Simulation summary

Cs2NiO2 (I4/mmm), transition: Néel; HSE06 fit to orders; molecular-field Néel point (HSE06 fit to ordered spin states): 6 K; Curie-Weiss temperature from HSE06 energy mapping: -13 K; magnon bandwidth W from a fit to HSE06 energies of magnetic configurations: 3 meV; spin-wave velocity (HSE06, total-energy mapping): 1.7 km/s